DFT results

RPBE-D3//r2SCAN+rVV10 run on EtSH adsorbed on hydroxylated monoclinic ZrO2(001), with 7.5 bridging OH per nm², coverage 0.93 per nm², intact (remark: not checked against measurements) finished: adsorption energy E_ads (negative = exothermic) = -0.70 eV
DFT (r2SCAN) run on zinc-blende InP (F-43m), C on P's site next to a vacancy of P, charge 0 finished: Bader charge of one P atom 5.6 Å from the defect center = -0.82 e, Bader charge of one P atom 6.2 Å from the defect center = -0.83 e
hybrid DFT (HSE06) run on diffusion of the pair of substitutional Ge and a vacancy on Si sites along the Σ13 (510)[001] symmetric tilt grain boundary in diamond-cubic Si, charge 0 (remark: not checked against measurements) finished: change in defect formation energy on segregation from bulk Si (negative values favour segregation) = -1.69 eV
DD-PBE0 on HSE06 geometries run on HfZrO₄ (Pc, #7), Ti-H pair (Ti_{Hf}–Hᵢ), polar orthorhombic phase, Hf and Zr in alternate (001) planes, charge -3, spin 1, about C1 symmetry finished: total hydrogen spin population = 0.02 electrons, total hafnium spin population = 0.03 electrons, total oxygen spin population = 0.23 electrons, total titanium spin population = 1.64 electrons, total zirconium spin population = 0.08 electrons
DD-r2SCAN run on GaN, Mn-S pair (Mn_{Ga}–S_{N}), net spin 4 μB at charge +1 and 5 μB at charge 0, in a metastable form at charge +1 (remark: such values missed their lab check) finished: Franck–Condon shift d_FC in charge state +1, from the geometry of charge state 0 = 0.64 eV, Huang-Rhys parameter for charge state +1, from the relaxed geometry of charge state 0 = 13, effective harmonic phonon energy of the q = +1 potential energy curve in the +1/0 configuration coordinate diagram = 45 meV, Franck–Condon shift d_FC in charge state 0, from the geometry of charge state +1 = 0.74 eV, Huang-Rhys parameter for charge state 0, from the relaxed geometry of charge state +1 = 15, effective harmonic phonon energy of the q = 0 potential energy curve in the +1/0 configuration coordinate diagram = 45 meV
transition-state theory on r2SCAN+rVV10 run on a-Si₂N₂O, reaction Si-N + CH3OH → Si-OCH3 + H-N of one molecule with one Si-N bond, at one 1.73 Å bond picked for a low transition state, with the attacked Si bonded to 1 O and 3 N, and the leaving N to 3 Si at angles of 93° and 156° to the bond (remark: not checked against measurements; a learned potential made the glass; other bonds change too; may be several orders of magnitude too high; includes the molecule's move from another atom, where it may react more easily; the attacked bond doesn't fully break; a higher saddle may lie on the way; no tunnelling or back reaction) finished: log10 of the first-order rate constant in s⁻¹ at 25 °C for a molecule adjacent to the bond = -2.6
ωB97M-V/SMD//B3LYP-D4 with no outer waters run on [AsO(C₂O₄)(OH)]2− in water, distorted seesaw, singlet, ligand bound by 2 carboxyl O; ligand, in any protonation state: oxalate finished: E(HOMO) = -8.961 eV, orbital energy of the possibly diffuse LUMO = 1.218 eV, continuum solvation energy = -836.3 kJ/mol, magnitude of the dipole moment with the center of mass as origin = 9.92 D
DFT (r2SCAN) run on near-interface Cu_In in an a-HfO₂/a-In₂O₃ stack, 3.2 Å into the amorphous In2O3 from interface 1 (remark: one site in one model; one charge is only metastable; the glass itself may hold the carrier; includes a wider rearrangement of the stack; involves a charge at which the stack's own anions bond to each other) finished: +4/+3 CTL referenced to the VBM of amorphous In₂O₃ = -0.06 eV, +3/+2 CTL referenced to the VBM of amorphous In₂O₃ = -0.37 eV, +2/+1 CTL referenced to the VBM of amorphous In₂O₃ = 1.19 eV, +1/0 CTL referenced to the VBM of amorphous In₂O₃ = -0.12 eV
r2SCAN+rVV10 run on zinc-blende ZnS(110), with one H2S for each top Zn, a third of them split into SH and H, band of the wag of SH2 bonded to Zn (mixed with the rock of SH2 bonded to Zn; the lower in wavenumber of 2 such; one mode per cell) at the reacting site after the step S-H* + SiMe3(NMe2) → S-SiMe3* + HNMe2, 1.2 nm² cell (remark: the product may have lower forms) finished: harmonic vibrational frequency = 497 cm⁻¹, vibrational wavenumber in the harmonic approximation with hydrogen exchanged for deuterium = 360 cm⁻¹
DFT (r2SCAN) run on C (Fd-3m), Ge on C's site next to interstitial C, charge -2, Cs symmetry, local vibrational mode: the 5th highest of 5 found about its light atoms, mostly of atoms other than the defect's C (remark: the defect has a further local mode, which wasn't calculated) finished: harmonic frequency = 1388 cm⁻¹
r2SCAN+rVV10 run on H diffusion along the coincidence interface of Ru(0001) with two sheets of graphene, matched at 13:16 surface cells, rotated by 13.9°, graphene strained by -1% and -1% (remark: the same calculation in r2SCAN missed its lab check; an idealized interface) finished: H_i migration barrier, [21̄1̄0] direction = 1.03 eV, H_i migration barrier, [011̄0] direction = 1.03 eV
DFT (r2SCAN) run on GaAs, interstitial Rh atom (Rhᵢ), charge -1 finished: avg. Bader charge (3 Ga sites, 2.5 Å from defect center) = 0.66 e, avg. Bader charge (3 As sites, 2.5 Å from defect center) = -0.63 e, Bader charge of one As atom 3.1 Å from the defect center = -0.65 e, avg. Bader charge (3 Ga sites, 3.3 Å from defect center) = 0.67 e, avg. Bader charge (3 As sites, 4.1 Å from defect center) = -0.66 e, Bader charge of one Ga atom 4.2 Å from the defect center = 0.67 e
r2SCAN+rVV10 run on orthorhombic Sb2Se3 (Pnma), interstitial F finished: Bader charge on F for defect charge state q = +1 = -0.76 e, Bader charge on F for defect charge state q = -1 = -0.81 e
rev-vdW-DF2 on r2SCAN+rVV10 geometries run on one Cl atom on free-standing monolayer h-BN with a Stone-Wales defect, the relaxed defect's two sides differ, and one is called the upper, where it lands from above (remark: bonds of the sheet break open; new bonds form within the sheet; the atom heals the defect) finished: total spin magnetic moment = 1 Bohr magnetons
PBEsol ΔSCF on r2SCAN+rVV10 geometries run on hydroxylated anatase TiO₂ (001) facet with 4.7 singly coordinated OH groups per nm², surface Ti atom (bonded to 5 O, and to F of the adsorbate; 1.6 Å below the adsorbate-free surface's top heavy atom; one of 2 alike) beside reacted XeF2 (split into Xe (with no bond to the surface) and 2 × F (on Ti)), coverage 0.78 per nm² (remark: its lab check passed, but had no case like this; the real surface's full reconstruction is left out; other products may be lower; less sure for a transition metal in a compound) finished: Ti 2p3/2 core-level shift with respect to the substrate line = 0.03 eV
ωB97X-D3(BJ) run on formation of Ir(CO)₄ and NH₃ from IrH(CO)₄ and NH₂ via gas-phase abstraction finished: reaction entropy change ΔS at 298 K and a pressure of 1 bar = -2.8 J/(mol K), reaction zero-point energy change ΔE_ZPE = 17.2 kJ/mol
hybrid DFT (HSE06) run on C on Si's site near the interface of SiO2 on the polar faces of 4H-SiC (model 3), 1.6 Å into the 4H-SiC from interface 2, the C face, (000-1), of 4H-SiC against SiO2, at a site bonded to 4 C (remark: one site in one model; includes a wider rearrangement of the stack; this method missed its lab check) finished: effective correlation energy U_eff at charge state -1 = -0.92 eV
transition-state theory on RPBE with PBEsol's prefactor run on lone Al ad-atom on Mo(100) (remark: the same calculation in r2SCAN+rVV10 missed its lab check on barriers) finished: k_hop per path along the easiest direction (T = 250 °C) = 10 s⁻¹
DFT (r2SCAN) run on zinc-blende GaP (F-43m), Ce on Ga's site finished: Bader charge on Ce for defect charge state q = +1 = 1.65 e, Bader charge on Ce for defect charge state q = 0 = 1.56 e
PBE0-D3(BJ)//ωB97X-D3(BJ) run on reactant complex (RC) for the ligand-exchange reaction Nb(CH₃)F₄ + Al(CH₃)₃ → Nb(CH₃)₂F₃ + Al(CH₃)₂F in the gas phase, singlet (remark: not checked against measurements) finished: H_rel (298 K, separated reactants as zero) = -41.6 kJ/mol
HSE06 on r2SCAN+rVV10 geometries run on 2H-phase MoSe₂ (P63/mmc) with 2.08% P-for-Se substitution (dopant concentration 6.7×10²⁰ cm⁻³), bulk layered crystal, periodic array of neutral dopants, at the undoped r2SCAN+rVV10 lattice, no spin-orbit coupling (remark: this method missed its lab check) finished: theoretical doping-induced band gap change between the host-like band edges = -0.162 eV
optB88-vdW on rev-vdW-DF2 geometries run on clean Re(0001), ordered monolayer of the amine C6H7N (R-NH2 → RNH2*, R = phenyl), 5.08 molecules per nm², 2 per cell (remark: this kind of calculation missed its lab check; such changes were mostly too negative; noisy by about 0.05 eV; not every molecule is bonded to the surface) finished: work function shift relative to the uncoated surface = -1.87 eV
r2SCAN-D4//ωB97X-D3(BJ) run on exchange reaction TiHBr₃(g) + SiH₄(g) → TiH₂Br₂(g) + SiH₃Br(g) (remark: not checked against measurements) finished: molar reaction enthalpy Δ_rH at T = 298 K = 125.9 kJ/mol
optB86b-vdW on r2SCAN geometries run on tetragonal Ru₂Al₃ (I4/mmm, #139), substitutional vanadium on the Ru site (remark: not checked against measurements) finished: solution energy of V relative to bulk V and bulk Ru = 1.49 eV
PBEsol on r2SCAN geometries run on additional magnesium atom in the amorphous Ir₄₅Ta₅₅ matrix, relaxed from the largest voids, mean over sites (remark: not checked against measurements; a learned potential made the glass) finished: formation energy in the Mg-rich limit (bulk Mg reference) = 0.88 eV, dissolution energy at the saddle point of the lowest-barrier hop, relative to bulk Mg = 2.44 eV
DFT-PBEsol run on interstitial B at the metastable form of the coincidence interface of C54 TiSi2(001) with N-terminated TiN(111), one solute atom per 1.38 nm², matched at 7:19 surface cells, rotated by 4.2°, TiN strained by -3.1% and -3.6%, with a the shortest axis and c the longest (remark: the same calculation in r2SCAN missed its lab check; an idealized interface, with no sites tried inside the TiN; the clean interface may be only metastable; the fracture surfaces are metastable; may depend strongly on the coverage; the conductor would break within itself first) finished: solute-induced change in the work of separation per solute atom in the Rice-Wang model, solute on the TiSi₂ side after fracture (negative = embrittling) = -0.51 eV
ωB97M-V with measured sublimation enthalpies and rev-vdW-DF2's formation energy of the solid run on reaction 5 MoCl4(g) + 29/3 SiH3N(CH3)2(g) → Mo5Si3(s) + 20/3 SiHCl3(g) + 29/3 CH3NCH2(g) + 16 H2(g) (remark: this method missed its lab check) finished: enthalpy of reaction at 298 K = -8.96 eV
r2SCAN-D4//ωB97X-D3(BJ) run on gas-phase dissociative ionization e⁻ + GaMe3(thf) → GaMe2(thf) + CH3⁺ + 2 e⁻, thf: tetrahydrofuran (remark: not checked against measurements) finished: E_th (thermochemical, 0 K) = 13.28 eV
DFT-PBEsol run on alpha-cristobalite SiO₂ (101) surface carrying 4.9 × 10¹⁴ single silanols/cm², band of the antisymmetric C-H stretch of CH2 bonded to two C (2 modes per cell) at the reacting site after the step O-H* + Ir(MeCp)(chd) → O-Ir(chd)* + MeCpH (chd = 1,3-cyclohexadiene), 1.6 nm² cell (remark: the product may have lower forms) finished: mean internuclear distance r of the bonds taking part in the stretch = 1.104 Å
RPBE//rev-vdW-DF2 run on CH₃CH₂I(ads) → C₂H₅(ads) + I(ads) on acetylacetonate-covered Rh(111) (1.9 ligands/nm²), 1.57 nm² cell, acac: acetylacetonate (remark: not checked against measurements) finished: ΔE_rxn (species adsorbed separately) = -1.09 eV
DFT (r2SCAN) run on Br in the symmetric tilt Σ3(111)/[11̄0] GB of fcc Cu, one solute atom per 0.66 nm² (remark: not checked against measurements) finished: energy change on moving the solute from a substitutional site in bulk Cu to its most stable site on either fracture surface = -4.23 eV
r2SCAN+rVV10 run on polar orthorhombic (Pca21) HfO2 with Y on 6.25% of the cation sites and compensating vacancies on 1.56% of the O sites, clamped to the polar phase's (001) plane at -1% biaxial strain, in its own lowest orientation, one quasi-random Hf30Y2O63 cell finished: Q_Bader(Y), mean = 2.23 e, Q_Bader(Hf), mean = 2.73 e, Q_Bader(O), mean = -1.37 e